With DFT-r2SCAN, we obtain for Zr3TiZn2 (P4/mmm) (remark: metallic, and in good metals electrons carry most of the heat) a bulk-to-shear modulus ratio of 2.95, a longitudinal speed of sound of 4.84 km/s, a shear-wave speed c_s of 2.34 km/s, an average sound speed v_avg of 2.63 km/s, a Debye temperature (Θ_D) of 292 K and a minimum lattice thermal conductivity κ_min of 0.74 W/(m·K).
Calculations on Mg2VO3(PO4) (Cm) with DFT-r2SCAN yield a bulk-to-shear modulus ratio of 2.17, a longitudinal speed of sound of 7.56 km/s, a shear-wave speed c_s of 4.04 km/s, an average sound speed v_avg of 4.51 km/s, a Debye temperature (Θ_D) of 599 K and a minimum lattice thermal conductivity κ_min of 1.7 W/(m·K).
Calculations on Sc2PdSi (P21/m) with DFT-r2SCAN (remark: metallic, and in good metals electrons carry most of the heat) yield a bulk-to-shear modulus ratio of 1.95, a longitudinal speed of sound of 5.91 km/s, a shear-wave speed c_s of 3.27 km/s, an average sound speed v_avg of 3.64 km/s, a Debye temperature (Θ_D) of 407 K and a minimum lattice thermal conductivity κ_min of 0.98 W/(m·K).
Calculations on Pb8Ti8O23 (Pm) with r2SCAN+U yield a bulk-to-shear modulus ratio of 1.71, a longitudinal speed of sound of 3.83 km/s, a shear-wave speed c_s of 2.19 km/s, an average sound speed v_avg of 2.44 km/s, a Debye temperature (Θ_D) of 306 K and a minimum lattice thermal conductivity κ_min of 0.81 W/(m·K).
Calculations on Zr4PdN2 (Cmcm) with DFT-r2SCAN (remark: metallic, and in good metals electrons carry most of the heat) yield a bulk-to-shear modulus ratio of 1.89, a longitudinal speed of sound of 6.49 km/s, a shear-wave speed c_s of 3.61 km/s, an average sound speed v_avg of 4.02 km/s, a Debye temperature (Θ_D) of 478 K and a minimum lattice thermal conductivity κ_min of 1.2 W/(m·K).
Calculations on Sc6As2P3Se (C2/m) with DFT-r2SCAN (remark: metallic, and in good metals electrons carry most of the heat) yield a bulk-to-shear modulus ratio of 1.43, a longitudinal speed of sound of 6.71 km/s, a shear-wave speed c_s of 4.04 km/s, an average sound speed v_avg of 4.46 km/s, a Debye temperature (Θ_D) of 493 K and a minimum lattice thermal conductivity κ_min of 1.1 W/(m·K).
Calculations on SrSn3 (R-3m) with DFT-r2SCAN (remark: metallic, and in good metals electrons carry most of the heat) yield a bulk-to-shear modulus ratio of 2.10, a longitudinal speed of sound of 2.74 km/s, a shear-wave speed c_s of 1.48 km/s, an average sound speed v_avg of 1.65 km/s, a Debye temperature (Θ_D) of 159 K and a minimum lattice thermal conductivity κ_min of 0.33 W/(m·K).
With DFT-r2SCAN, we obtain for Rh2AuSn4 (R-3m) (remark: metallic, and in good metals electrons carry most of the heat) a bulk-to-shear modulus ratio of 2.94, a longitudinal speed of sound of 4.06 km/s, a shear-wave speed c_s of 1.97 km/s, an average sound speed v_avg of 2.21 km/s, a Debye temperature (Θ_D) of 239 K and a minimum lattice thermal conductivity κ_min of 0.59 W/(m·K).
With DFT-r2SCAN, we obtain for Y2MgPt3Si4 (P-4m2) (remark: metallic, and in good metals electrons carry most of the heat) a bulk-to-shear modulus ratio of 2.48, a longitudinal speed of sound of 5.03 km/s, a shear-wave speed c_s of 2.58 km/s, an average sound speed v_avg of 2.88 km/s, a Debye temperature (Θ_D) of 330 K and a minimum lattice thermal conductivity κ_min of 0.84 W/(m·K).
Calculations on Ba5Zn5In (P-6m2) with DFT-r2SCAN (remark: metallic, and in good metals electrons carry most of the heat) yield a bulk-to-shear modulus ratio of 1.93, a longitudinal speed of sound of 2.83 km/s, a shear-wave speed c_s of 1.57 km/s, an average sound speed v_avg of 1.74 km/s, a Debye temperature (Θ_D) of 164 K and a minimum lattice thermal conductivity κ_min of 0.33 W/(m·K).
Calculations on Ca5Si2P (I4/mcm) with DFT-r2SCAN yield a bulk-to-shear modulus ratio of 1.36, a longitudinal speed of sound of 6.26 km/s, a shear-wave speed c_s of 3.82 km/s, an average sound speed v_avg of 4.22 km/s, a Debye temperature (Θ_D) of 425 K and a minimum lattice thermal conductivity κ_min of 0.89 W/(m·K).
With DFT-r2SCAN, we obtain for YZr2Nb (P4/mmm) (remark: metallic, and in good metals electrons carry most of the heat) a bulk-to-shear modulus ratio of 2.77, a longitudinal speed of sound of 4.24 km/s, a shear-wave speed c_s of 2.10 km/s, an average sound speed v_avg of 2.35 km/s, a Debye temperature (Θ_D) of 242 K and a minimum lattice thermal conductivity κ_min of 0.56 W/(m·K).
Calculations on Ba2Ru3B5 (C2) with DFT-r2SCAN (remark: metallic, and in good metals electrons carry most of the heat) yield a bulk-to-shear modulus ratio of 2.25, a longitudinal speed of sound of 5.77 km/s, a shear-wave speed c_s of 3.05 km/s, an average sound speed v_avg of 3.40 km/s, a Debye temperature (Θ_D) of 409 K and a minimum lattice thermal conductivity κ_min of 1.1 W/(m·K).
Calculations on Sr3Pd3Ga (C2/m) with DFT-r2SCAN (remark: metallic, and in good metals electrons carry most of the heat) yield a bulk-to-shear modulus ratio of 2.19, a longitudinal speed of sound of 3.44 km/s, a shear-wave speed c_s of 1.83 km/s, an average sound speed v_avg of 2.05 km/s, a Debye temperature (Θ_D) of 207 K and a minimum lattice thermal conductivity κ_min of 0.46 W/(m·K).
With DFT-r2SCAN, we obtain for VMn2Fe (F-43m) (remark: metallic, and in good metals electrons carry most of the heat) a bulk-to-shear modulus ratio of 2.16, a longitudinal speed of sound of 4.41 km/s, a shear-wave speed c_s of 2.36 km/s, an average sound speed v_avg of 2.64 km/s, a Debye temperature (Θ_D) of 328 K and a minimum lattice thermal conductivity κ_min of 0.89 W/(m·K).
With DFT-r2SCAN, we obtain for BaSr2Ti2O7 (I4/mmm) a bulk-to-shear modulus ratio of 1.66, a longitudinal speed of sound of 7.07 km/s, a shear-wave speed c_s of 4.08 km/s, an average sound speed v_avg of 4.53 km/s, a Debye temperature (Θ_D) of 569 K and a minimum lattice thermal conductivity κ_min of 1.5 W/(m·K).
With DFT-r2SCAN, we obtain for Ca4Ir8P7 (P21/m) (remark: metallic, and in good metals electrons carry most of the heat) a bulk-to-shear modulus ratio of 2.63, a longitudinal speed of sound of 5.13 km/s, a shear-wave speed c_s of 2.58 km/s, an average sound speed v_avg of 2.89 km/s, a Debye temperature (Θ_D) of 336 K and a minimum lattice thermal conductivity κ_min of 0.87 W/(m·K).
Calculations on LiReO4 (P-1) with DFT-r2SCAN yield a bulk-to-shear modulus ratio of 1.74, a longitudinal speed of sound of 3.24 km/s, a shear-wave speed c_s of 1.85 km/s, an average sound speed v_avg of 2.05 km/s, a Debye temperature (Θ_D) of 251 K and a minimum lattice thermal conductivity κ_min of 0.65 W/(m·K).
Calculations on Ba2Ag2Zn3 (C2/m) with DFT-r2SCAN (remark: metallic, and in good metals electrons carry most of the heat) yield a bulk-to-shear modulus ratio of 2.59, a longitudinal speed of sound of 3.05 km/s, a shear-wave speed c_s of 1.54 km/s, an average sound speed v_avg of 1.73 km/s, a Debye temperature (Θ_D) of 171 K and a minimum lattice thermal conductivity κ_min of 0.38 W/(m·K).
Calculations on Zr6PtO (P-1) with DFT-r2SCAN (remark: metallic, and in good metals electrons carry most of the heat) yield a bulk-to-shear modulus ratio of 2.32, a longitudinal speed of sound of 4.71 km/s, a shear-wave speed c_s of 2.46 km/s, an average sound speed v_avg of 2.76 km/s, a Debye temperature (Θ_D) of 305 K and a minimum lattice thermal conductivity κ_min of 0.74 W/(m·K).
Calculations on MnC2O4·2H2O (C2/c) with r2SCAN+U+rVV10 yield a bulk-to-shear modulus ratio of 2.20, a longitudinal speed of sound of 4.60 km/s, a shear-wave speed c_s of 2.44 km/s, an average sound speed v_avg of 2.73 km/s, a Debye temperature (Θ_D) of 386 K and a minimum lattice thermal conductivity κ_min of 1.2 W/(m·K).
Calculations on HfTa2B4 (Immm) with DFT-r2SCAN (remark: metallic, and in good metals electrons carry most of the heat) yield a bulk-to-shear modulus ratio of 1.20, a longitudinal speed of sound of 6.79 km/s, a shear-wave speed c_s of 4.26 km/s, an average sound speed v_avg of 4.69 km/s, a Debye temperature (Θ_D) of 636 K and a minimum lattice thermal conductivity κ_min of 1.8 W/(m·K).
With DFT-r2SCAN, we obtain for Hf2Al3Si2 (C2/m) (remark: metallic, and in good metals electrons carry most of the heat) a bulk-to-shear modulus ratio of 1.99, a longitudinal speed of sound of 5.51 km/s, a shear-wave speed c_s of 3.02 km/s, an average sound speed v_avg of 3.37 km/s, a Debye temperature (Θ_D) of 395 K and a minimum lattice thermal conductivity κ_min of 1.0 W/(m·K).
With DFT-r2SCAN, we obtain for PdRh2Se4 (Fd-3m) (remark: metallic, and in good metals electrons carry most of the heat) a bulk-to-shear modulus ratio of 4.58, a longitudinal speed of sound of 4.33 km/s, a shear-wave speed c_s of 1.78 km/s, an average sound speed v_avg of 2.01 km/s, a Debye temperature (Θ_D) of 221 K and a minimum lattice thermal conductivity κ_min of 0.59 W/(m·K).